Calculated properties

[GGA-PBEsol] tetragonal Fe₂B (I4/mcm, #140): magnetic moment = 1.12 μB per atom; vs experiment: saturation moment per atom 1.28 μB (Al2Cu type, bulk magnetic measurements)
[r²SCAN] La₂Mn₂Rh₃B₄ (Fmmm, #69): magnetic moment = 0.29 μB per atom
[HSEsol] PtNi₈ (I4/mmm, #139), (100) face, slab thickness = 15.0 Å (remark: doubtful: the cells may be in different spin or electronic states, so their differences needn't come from the stated change): magnetic moment = 0.84 μB per atom
[GGA-PBEsol] MgFe₄Rh₅ (P4/mmm, #123), (110) face, slab thickness = 8.4 Å: magnetic moment = 1.70 μB per atom
[GGA-PBEsol] L12 CrNi₃: magnetic moment = 0.54 μB per atom
[HSE] Fe₄CoPt₂Ni (P4mm, #99), (110) face, slab thickness = 5.7 Å: magnetic moment = 2.04 μB per atom
[OFR2] SrCo₂Sb₂ (I4/mmm, #139): magnetic moment = 0.34 μB per atom
[LDA+U] CoI₂O₆ (P2₁, #4), (100) face, slab thickness = 10.8 Å: magnetic moment = 0.33 μB per atom
[GGA-PBEsol] Mn₃Ge (Pm-3m, #221), (311) face, slab thickness = 4.3 Å (remark: doubtful): magnetic moment = 1.15 μB per atom
[optB88-vdW] FeCo₃Ge (Cmcm, #63), (001) face, slab thickness = 5.9 Å: magnetic moment = 1.38 μB per atom
[TM] Fe₅CoRh₂ (I4/mmm, #139): magnetic moment = 2.26 μB per atom
[OFR2] Rb₂RuI₆ (Fm-3m, #225): magnetic moment = 0.22 μB per atom
[r²SCAN] Fe₂Co₃Ni₂ (R3m, #160): magnetic moment = 1.77 μB per atom
[GGA-PBEsol] Hf₄CoAg (P4/mmm, #123), (101) face, slab thickness = 9.1 Å: magnetic moment = 0.01 μB per atom
[GGA-PBEsol] Cu3Co (R-3m): magnetic moment = 0.30 μB per atom
[r²SCAN] In₂FeRuGa₂ (Amm2, #38): magnetic moment = 0.31 μB per atom
[r²SCAN] EuTiO₃Cl (C2/m, #12): magnetic moment = 1.00 μB per atom
[GGA-PBEsol] Ti₃In₂, film with its surfaces parallel to the (10-11) planes, ~8 Å slab cut parallel to the {411} planes of the cubic parent structure: magnetic moment = 0.25 μB per atom
[HSE] VIr₂Te₃Se₃ (Cm, #8): magnetic moment = 0.20 μB per atom
[GGA-PBEsol] PdNi₄, film with its surfaces parallel to the (110) planes, ~8 Å slab cut parallel to the {210} planes of the cubic parent structure: magnetic moment = 0.61 μB per atom
[BLYP] Hf₂WTiO₈ (Imm2, #44): magnetic moment = 0.17 μB per atom
[LDA] Ca₃CrN₃ (Cmcm, #63), (001) face, slab thickness = 5.0 Å: magnetic moment = 0.14 μB per atom
[GGA-PBEsol] LaCrAs2 (R-3m), (11-20) surface, 6.0 Å film: magnetic moment = 0.75 μB per atom
[r2SCAN+rVV10] CoZnSn (Ama2), (010) surface, 8.1 Å film: magnetic moment = 0.45 μB per atom
[GGA-PBEsol] Y₃PdAl₃Si₂, film with its surfaces parallel to the (10-10) planes, around 12 Å in thickness, indices relative to the ordered structure's axes, outermost Y exchanged for Gd: magnetic moment = 0.78 μB per atom
[r²SCAN] CrPdPt₃ (Cm, #8): magnetic moment = 0.60 μB per atom
[HSE] LaNi₉In₂ (P4/mbm, #127), (100) face, slab thickness = 12.3 Å: magnetic moment = 0.54 μB per atom
[HSE12] CoSnF₆ (R-3, #148): magnetic moment = 0.38 μB per atom
[r²SCAN] Cr₄GeC₂As (P-6m2, #187), (11-20) face, slab thickness = 4.4 Å: magnetic moment = 0.69 μB per atom
[HSE] TiCo₄Ge₆ (I-42m, #121), (100) face, slab thickness = 9.1 Å: magnetic moment = 0.40 μB per atom
[BEEF-vdW] Hf₄V₃Fe₃W₂ (R-3m, #166): magnetic moment = 0.30 μB per atom
[GGA-PBEsol] RhNi₄ (I4/m, #87), (101) face, slab thickness = 9.0 Å: magnetic moment = 0.74 μB per atom